ωB97M-V/SMD//B3LYP-D4 gives the second intermediate in the aqueous cleavage of the Ge-Ge bond of Ge(OH)-Ge at a corner of a ten-atom cage cut from germanium and capped with H, as on a (111) face (a cluster model of germanium) by water (3 further explicit waters, in pure water, associative path; at this point: with the bond broken and a new group on the center) an IAO atomic charge at the Ge centre of 0.91 e and an intrinsic atomic orbital (IAO) charge of the departing germanium of -0.35 e. ωB97M-V/SMD//B3LYP-D4 gives the second transition state in the aqueous cleavage of the Ge-O bond of Ge(GeH3)3-OGeH3 (a cluster model of germanium's native oxide) by HF2⁻ (3 further explicit waters, etchant at 1 mol/L, associative path; at this point: Ge-F forms, Ge-O breaks and H transfer) an IAO atomic charge at the Ge centre of 0.45 e, an intrinsic atomic orbital (IAO) charge of the departing oxygen of -0.87 e and a Ge-F Wiberg bond order (forming bond) of 0.04. ωB97M-V/SMD//B3LYP-D4 predicts that the intermediate in the aqueous cleavage of the Ge-Ge bond of GeH3-GeH3 (a cluster model of germanium) by water (helped by NH3) (3 further explicit waters, etchant at 1 mol/L, direct path with no adduct; at this point: with the bond broken and a new group on the center) has an IAO atomic charge at the Ge centre of 0.81 e, an intrinsic atomic orbital (IAO) charge of the departing germanium of -0.39 e and a Wiberg bond index of the newly formed Ge–O bond of 0.71. ωB97M-V/SMD//B3LYP-D4 predicts that the second transition state in the aqueous cleavage of the Ge-Sn bond of GeH2(OH)-SnH3 (a cluster model of GeSn) by F⁻ (3 further explicit waters, etchant at 1 mol/L, direct path with no adduct; at this point: H transfer) has an IAO atomic charge at the Ge centre of 1.19 e and an intrinsic atomic orbital (IAO) charge of the departing tin of 0.22 e. ωB97M-V/SMD//B3LYP-D4 gives the intermediate in the aqueous cleavage of the Ge-Si bond of GeH(SiH3)(OH)-SiH3 (a cluster model of SiGe) by NH2O⁻ (3 further explicit waters, etchant at 1 mol/L, direct path with no adduct; at this point: with the bond broken and a new group on the center) an IAO atomic charge at the Ge centre of 0.99 e and an intrinsic atomic orbital (IAO) charge of the departing silicon of -0.28 e.